| Formula | Symmetry | Case | Method | Remark | Result |
|---|---|---|---|---|---|
| Ni₂PdSi₆ | #69 | - | LDA | - | density of states within about 0.4 eV of the Fermi energy 0.307 states/eV per atom |
| InAgTe₂ | #160 | neutral tellurium vacancy defect (next to 3 Ag and 1 In), 28-atom supercell | PBE | - | density of states within about 0.4 eV of the Fermi energy 0.133 states/eV per atom |
| Al₃Ga₅N₃As₅ | #156 | - | PBE | - | density of states within about 0.4 eV of the Fermi energy 0.063 states/eV per atom |
| Nb₂TaN₃ | #187 | neutral nitrogen self-interstitial, 24-atom supercell | PBE | doubtful | density of states within about 0.4 eV of the Fermi energy 0.209 states/eV per atom |
| HfSnWGeO8 | Imm2 | - | TPSS | - | density of states within about 0.4 eV of the Fermi energy 0.260 states/eV per atom |
| CoNiSi4 | P4/mmm | neutral Co vacancy, 24-atom cell | PBE | - | density of states within about 0.4 eV of the Fermi energy 0.266 states/eV per atom |
| InTi₃N₄ | #221 | sulfur at the nitrogen position (next to 6 Ti), sublattice concentration 1/16 | PBEsol | - | density of states within about 0.4 eV of the Fermi energy 0.371 states/eV per atom |
| YCo2Ge2 | I4/mmm | Ni substituting for Co, 1 in 10 | PBEsol | - | density of states within about 0.4 eV of the Fermi energy 0.742 states/eV per atom; DOS spin polarization near EF 2.17 %; total spin moment per cell 0.666 μ_B; maximum spin magnetic moment on a single atom 0.104 μ_B |
| W₃NbSe₈ | #25 | - | GFN1-xTB (tight binding) | - | density of states within about 0.4 eV of the Fermi energy 0.359 states/eV per atom |
| CsCl-type AlCo | - | - | PW91 | - | density of states within about 0.4 eV of the Fermi energy 0.418 states/eV per atom |
| Ru₆NbTi₅ | #139 | hafnium at the titanium position (site 3 of 3), x_Hf = 10% | vdW-DF-C09 | - | density of states within about 0.4 eV of the Fermi energy 0.590 states/eV per atom |
| KMnFeAs2 | Cmme | - | LDA | - | density of states within about 0.4 eV of the Fermi energy 0.723 states/eV per atom; DOS spin polarization near EF -39.18 %; maximum spin magnetic moment on a single atom 1.470 μ_B |
| Hf3ZrTi2N6 | P-1 | - | r2SCAN | - | density of states within about 0.4 eV of the Fermi energy 0.367 states/eV per atom |
| BiLa₄Sb | #107 | - | r2SCAN | - | density of states within about 0.4 eV of the Fermi energy 1.086 states/eV per atom |
| 6R-CaSi₂ | - | aluminum at the silicon position (site 2 of 2), sublattice concentration 1/16 | rVV10 | - | density of states within about 0.4 eV of the Fermi energy 0.205 states/eV per atom |
| Mo₄Se₃Te₅ | #6 | - | LDA | - | density of states within about 0.4 eV of the Fermi energy 0.343 states/eV per atom; GH 22.56 GPa; VRH Young's modulus 58.80 GPa; isotropic Poisson ratio (VRH) 0.303 |